- Re3Al2B (P4132): DFT-r2SCAN crystal density 13.22 g/cm3, E_compound − E_competing phases 295 meV atom⁻¹, cohesion energy 6.08 eV/atom, DOS at the Fermi level 0.85 per eV per atom
- diamond cubic Si: a search for surface states (r²SCAN) calculated in-gap extent of unoccupied surface states below the bulk CBM 0.46 eV, calculated extent of occupied surface states into the band gap 0.01 eV, calculated total in-gap energy width of surface states 0.47 eV